First-principles data

Formula; Symmetry; System; Method; Remark; ΔEf [eV atom⁻¹]
MnRuSnTi; F-43m, No. 216; -; DFT-r2SCAN; doubtful: it includes the strain energy of another functional's geometry; -0.3
C5HfTi4; I4/mmm, No. 139; -; optB88-vdW; doubtful: it includes the strain energy of another functional's geometry; -1.0
Zr6RuTe2; P-62m; -; DFT-HSE06; -; -0.7
NbNiAs; Pnma; -; TM; doubtful: it includes the strain energy of another functional's geometry; -0.7
CoNi5Cu10; Cmmm; -; DFT-PBEsol; -; 0.1
BrC2CsN2Pd; I4/mmm, No. 139; -; DFT-PBEsol; -; -0.3
Cu3NiRhTa; R3m, No. 160; -; r2SCAN+rVV10; -; -0.2
AlGe2Pt7; I4/mmm, No. 139; -; DFT-PBEsol; -; -0.5
I4InK2Na; P2/m, No. 10; -; DFT-PBEsol; -; -1.3
Mg2SnSiAs4; I-4; -; DFT-PBEsol; -; -0.3
Al2Rb2SSe3; P1, No. 1; -; DFT-r2SCAN; -; -1.4
CoCuIrRh; P3m1, No. 156; -; DFT-r2SCAN; -; 0.0
Ag3Hg2In3Te8; P-4; -; DFT (LDA); doubtful: it includes the strain energy of another functional's geometry; -0.2
1T-hafnium(IV) telluride; -; ultrathin sheet, layer number N = 1; r2SCAN+D3(BJ); -; -0.9
S5SeSr6; C2/m, No. 12; -; BLYP; doubtful: it includes the strain energy of another functional's geometry; -2.2
AsPd4Ru4Sb3; P-43m, No. 215; -; r2SCAN+SOC; -; -0.1